Simulation summary

With r²SCAN, we obtain for ScNiPtGa (P-3m1) a unscreened plasma energy of free electrons of 4.44 eV, a least unscreened plasma energy over polarisations of 3.36 eV, a lowest plasmon of 13.84 eV, a plasmonic quality −ε1/ε2 at 633 nm of 0.25, a sunlight absorbed by an opaque piece of 42 % and a daylight through a 10 nm film of 32 %.
Calculations on Nb3Al2 (P4/mbm) with r²SCAN yield a unscreened plasma energy of free electrons of 3.59 eV, a least unscreened plasma energy over polarisations of 2.80 eV, a lowest plasmon of 18.79 eV, a sunlight absorbed by an opaque piece of 45 %, a daylight through a 10 nm film of 22 % and a width of hyperbolic range of 0.00 eV.
Calculations on CaPd4Zn2Ga (R-3m) with r²SCAN yield a unscreened plasma energy of free electrons of 5.85 eV, a least unscreened plasma energy over polarisations of 4.82 eV, a lowest plasmon of 10.94 eV, a plasmonic quality −ε1/ε2 at 633 nm of 0.75, a sunlight absorbed by an opaque piece of 32 % and a daylight through a 10 nm film of 40 %.
With r²SCAN, we obtain for NiPdAu (P4/nmm) a unscreened plasma energy of free electrons of 6.30 eV, a least unscreened plasma energy over polarisations of 5.93 eV, a plasmonic quality −ε1/ε2 at 633 nm of 0.63, a sunlight absorbed by an opaque piece of 28 %, a daylight through a 10 nm film of 25 % and a width of hyperbolic range of 0.00 eV.